{"formula": "Y₂Pd₆P₃", "sg": "P31m", "case": "neutral P-on-Pd antisite (P_Pd) (10-fold site), 33-atom cell, from the pure elements", "xc": "HSE06", "remark": "doubtful: it includes the strain energy of another functional's geometry", "formation energy E_f [eV]": 0.50}
{"formula": "Ti₅IrGa₂", "sg": "I4/mmm", "case": "neutral Ga-on-Ti antisite (Ga_Ti) (next to 2 Ga, 4 Ir and 8 Ti), 32-atom cell", "xc": "MGGAC", "DOS within ~0.4 eV of E_F [states/eV per atom]": 0.764}